Simulation summary

Crystal & Space group & System & Functional & Remark & Result \\
\hline
LaYAl2O6 & P4/mmm & +1.6% uniaxial strain along [001] & PBEsol & - & energy relative to the unstrained cell 2.375 meV/atom; uniaxial stress, positive in tension 4.769 GPa \\
Zn3SSeTe & Cm & -2.4% uniaxial strain along [010], other dimensions held & Stillinger-Weber (force field) & - & energy relative to the unstrained cell 6.677 meV/atom; uniaxial stress, positive in tension -3.902 GPa \\
GeBiSbTe4 & R3m & +1.6% biaxial strain in the (0001) plane, other dimensions held & rVV10 & - & energy relative to the unstrained cell 4.602 meV/atom; mean in-plane stress, positive in tension 1.349 GPa \\
ordered Sn0.375Ge0.625 & P3m1 & +2% uniaxial strain along [1-100] & GFN1-xTB (tight binding) & - & energy relative to the unstrained cell 2.094 meV/atom; uniaxial stress, positive in tension 1.218 GPa \\
ordered W0.5Mo0.5SSe & P-6m2 & -1.5% biaxial strain in the (0001) plane & PBE+D3(BJ) & - & energy relative to the unstrained cell 7.221 meV/atom; mean in-plane stress, positive in tension -4.136 GPa \\
Pb2GaNbO6 & P4/mmm & +1% biaxial strain in the (100) plane & MACE-MPA-0 (machine-learned potential) & - & energy relative to the unstrained cell 2.282 meV/atom; mean in-plane stress, positive in tension 2.717 GPa \\
ordered Hf0.4Ti0.6N & R-3m & +1.6% uniaxial strain along [0001] & PET-OMat-S (machine-learned potential) & - & energy relative to the unstrained cell 2.734 meV/atom; uniaxial stress, positive in tension 5.222 GPa \\
alpha-tin(II) sulfide & Pnma & -1.2% biaxial strain in the (100) plane & LDA & - & energy relative to the unstrained cell 2.142 meV/atom; mean in-plane stress, positive in tension -1.284 GPa \\
wurtzite cadmium sulphide & - & -2.4% biaxial strain in the (0001) plane, other dimensions held & PBE & - & energy relative to the unstrained cell 13.44 meV/atom; mean in-plane stress, positive in tension -3.269 GPa \\
Ge2BiGaTe5 & P3m1 & -1.5% biaxial strain in the (0001) plane & rev-vdW-DF2 & - & energy relative to the unstrained cell 3.137 meV/atom; mean in-plane stress, positive in tension -1.132 GPa \\
GeSiO4 & P21 & -1.2% biaxial strain in the (100) plane & PET-OMat-S (machine-learned potential) & - & energy relative to the unstrained cell 0.706 meV/atom; mean in-plane stress, positive in tension -0.613 GPa \\
GdGa2AlO6 & R3 & -0.75% uniaxial strain along [0001] & MACE-MPA-0 (machine-learned potential) & - & energy relative to the unstrained cell 0.378 meV/atom; uniaxial stress, positive in tension -1.523 GPa \\
Mo2N (dimolybdenum nitride) & R-3m & -2.25% biaxial strain in the (0001) plane, other dimensions held & PET-OMat-S (machine-learned potential) & - & energy relative to the unstrained cell 24.73 meV/atom; mean in-plane stress, positive in tension -15.31 GPa \\
beta-TaNO & P21/c & -4.5% biaxial strain in the (001) plane & PET-MAD-S 1.6 (machine-learned potential) & - & energy relative to the unstrained cell 84.13 meV/atom; mean in-plane stress, positive in tension -29.01 GPa \\
Ti2ZrMoSi4 & Pm & -3% uniaxial strain along [001], other dimensions held & PET-OMAD-S (machine-learned potential) & - & energy relative to the unstrained cell 10.34 meV/atom; uniaxial stress, positive in tension -7.506 GPa \\
Ba2SrTi3O9 & Cmmm & -1.5% uniaxial strain along [001] & PBE & - & energy relative to the unstrained cell 2.357 meV/atom; uniaxial stress, positive in tension -3.844 GPa \\
LiSi2N3 & Cmc21 & +2.25% shear strain between [100] and [001] & PET-OMat-S (machine-learned potential) & - & energy relative to the unstrained cell 1.656 meV/atom; shear stress 2.354 GPa \\
alpha-titanium & P63/mmc & +4.5% uniaxial strain along [11-20], other dimensions held & PBEsol & doubtful & energy relative to the unstrained cell 15.24 meV/atom \\
GaAl5P3As3 & P3m1 & +2% biaxial strain in the (0001) plane & GFN1-xTB (tight binding) & - & energy relative to the unstrained cell 7.318 meV/atom; mean in-plane stress, positive in tension 2.598 GPa \\
ScAlO3 (scandium aluminate) & R32 & +1.5% biaxial strain in the (10-10) plane & rigid-ion Morse (force field) & - & energy relative to the unstrained cell 5.333 meV/atom; mean in-plane stress, positive in tension 5.530 GPa \\
B2AsSb & P-4m2 & +2% biaxial strain in the (001) plane & MACE-MPA-0+D3(BJ) (machine-learned potential) & - & energy relative to the unstrained cell 6.396 meV/atom; mean in-plane stress, positive in tension 3.163 GPa \\
rock-salt titanium mononitride & - & +3% biaxial strain in the (001) plane, other dimensions held & GFN1-xTB (tight binding) & - & energy relative to the unstrained cell 28.40 meV/atom; mean in-plane stress, positive in tension 13.62 GPa \\
ordered GaSe0.25S0.75 & - & 2D slab, -0.8% uniaxial strain in its plane, at right angles to a shortest lattice vector & PBEsol & - & energy relative to the unstrained cell 0.549 meV/atom; uniaxial stress, positive in tension -0.634 N/m \\
ordered Ga0.75Al0.25P & Pmm2 & +3.38% shear strain between [100] and [010] & GFN1-xTB (tight binding) & - & energy relative to the unstrained cell 2.068 meV/atom; shear stress 0.895 GPa \\